Computed values

compound	space group	case	method	remark	result
VCo2Pt	P4/mmm	Mn substituting for Co, 1 in 16	SevenNet-l3i5 (machine-learned potential)	-	substitution energy E_sub 0.05 eV
In₅AlAs₃Sb₃	Amm2	-	DFT-LDA	doubtful: it includes the strain energy of another functional's geometry	E_form -0.01 eV atom⁻¹
Lu₄PdAuCu₂	Pm	-	r²SCAN+SOC	doubtful: it includes the strain energy of another functional's geometry	E_form -0.63 eV atom⁻¹
YGaN₂(112̄0)	P3m1	film thickness 7.0 Å	vdW-DF	doubtful: it includes the strain energy of another functional's geometry	γ_surf 0.92 J/m²
Al4B2As3Sb3	Cm	Se substituting for As (next to 1 B), 16.7% Se	r2SCAN meta-GGA	-	a-axis lattice constant 17.26 Å; unit-cell edge length b 3.994 Å; c-axis length 8.037 Å; avg. dopant–NN distance 2.266 Å; per-atom volume change ΔV/V_0 0.339 %
TiTaPt2Al4	Pmm2	neutral Ti vacancy, 32-atom cell	vdW-DF2	-	density of states within about 0.4 eV of the Fermi energy 0.617 states/eV per atom
Zr2Ag3	P4/nmm	(100) surface, 5.2 Å film	r2SCAN meta-GGA	-	WF 3.74 eV
ScZrCu10	Pmmm	neutral B interstitial, 24-atom cell	DFT (PBEsol)	-	density of states within about 0.4 eV of the Fermi energy 0.550 states/eV per atom
BaAgP	P63/mmc	(11-20) surface, 4.4 Å film	r²SCAN+SOC	-	ionization potential 3.18 eV
Sr₃Ga₃Ge₂NbO₁₄	P321	substitutional aluminum on the gallium site, 1/6 substitution	DFT (PBEsol)	-	substitution energy E_sub -2.76 eV
nickel phosphorus triselenide	R3̄	two-dimensional (2D) nanosheet, 1-layer-thick film	HSE06+D3	not the ground state	average nearest-neighbour interatomic distance 2.266 Å; geometric thickness (center to center of the outermost atoms) 3.236 Å; a-axis lattice constant 6.150 Å
ordered In₀.₅Al₀.₅As	Amm2	-	HSEsol	-	density of states within about 0.4 eV of the Fermi energy 0.285 states/eV per atom